| Crystal | Symmetry | System | Functional | Remark | Result | measured |
|---|---|---|---|---|---|---|
| orthorhombic In2TeS | Ima2 | pressurized to 4 GPa | PET-OMat-S (machine-learned potential) | - | V/N 27 A^3/atom | - |
| hexagonal hafnium chromium nitride (HfCrN2) | P-6m2 | - | GGA-PBEsol | - | net spin moment 0.4 Bohr magnetons per atom | - |
| monoclinic InAlAsSb | Pm | uniaxial [100] strain of +2.25%, laterally clamped | PET-MAD-S 1.6 (machine-learned potential) | - | strain energy 4.006 meV/atom; tension-positive uniaxial stress 1.964 GPa | - |
| tetragonal strontium lanthanum scandium oxide (SrLaScO4) | I4mm | lattice parameters set to SrLaAlO4 values | GGA-PBEsol | without LO-TO splitting | highest phonon wavenumber at q = 0 (without LO–TO splitting) 842 1/cm | - |
| NiMn | P4/mmm | on the lattice of PtMn | LAK | - | net spin moment 0.0 Bohr magnetons per atom | - |
| trigonal magnesium zinc oxide (MgZn5O6) | P3m1 | lattice parameters set to CdZn5O6 values | GGA-PBE | - | reciprocal of the direction-averaged inverse hole effective mass 0.537 m0 | - |
| monoclinic InZnSiN3 | Cc | ε_biax = +2.4% in the (001) plane, all other strains zero | GGA-PBEsol | - | reciprocal of the direction-averaged inverse hole effective mass 0.815 m0; strain energy 16.65 meV/atom; average in-plane stress (σxx + σyy)/2 (tensile > 0) 9.103 GPa | - |
| rhombohedral tantalum aluminum carbide (Ta5Al2C3) | R-3m | pressurized to 16 GPa | AM05 | - | mean density of states in a window of roughly ±0.2 eV centred on EF 0.166 states/eV per atom | - |
| AuSbV2O7 | C2 | +3% biaxial strain in the (001) plane | HSE | - | theoretical VBM–CBM gap 3.0 eV | - |
| cubic barium strontium hafnium oxide (BaSrHf2O6) | Fm-3m | - | PET-OMat-S+D3(BJ) (machine-learned potential) | - | relative energy taking the P4/mmm atomic ordering with 33% unlike-species pairs as zero 3.669 meV/atom | - |
| rutile TaO2 | - | - | GGA-PBE | - | theoretical density 9.822 g/cm³; mean nearest-neighbour distance 2.025 Å; a-axis lattice constant 4.996 Å; c lattice constant 2.884 Å; avg. NN distance at the Ta site (6 neighbors) 2.066 Å | density 10 g/cm³ (tetragonal, 298 K), a = 4.709, c = 3.065 Å (tetragonal) |
| tetragonal Bi2Mn2O3Se2 | I4/mmm | +3% [100] uniaxial strain | GGA-PBE | not the ground state | c lattice constant 19.23 Å; theoretical density 7.698 g/cm³; mean nearest-neighbour distance 2.321 Å; minimum distance from Bi to its nearest neighbors 2.350 Å; longest Bi bond length in the first coordination shell 2.393 Å; mean transverse strain ε_trans -1.076 % | - |
| Ba2TiSnO6 | Pmm2 | on the lattice of Pb2TiSnO6 | GGA-PBEsol | - | mean nearest-neighbour distance 2.117 Å; avg. NN distance at the Ba site (8 neighbors) 2.824 Å | - |
| trigonal Ga2NP | P3m1 | - | MACE-MPA-0 (machine-learned potential) | without LO-TO splitting | highest phonon wavenumber at q = 0 (without LO–TO splitting) 383 1/cm | - |
| La2WO6 | P212121 | +2% uniaxial strain along [010] | r²SCAN | - | strain energy 2.133 meV/atom; tension-positive uniaxial stress 2.559 GPa | - |
| hexagonal WTiS2Se2 | P-6m2 | - | MACE-MPA-0 (machine-learned potential) | doubtful: it includes the strain energy of another functional's geometry | formation energy per atom -0.8 eV atom⁻¹ | - |